## orthorhombic SrPbGeO4 in P2_12_12_1
r2SCAN+rVV10 results
magnetization M: 0.00 μB per atom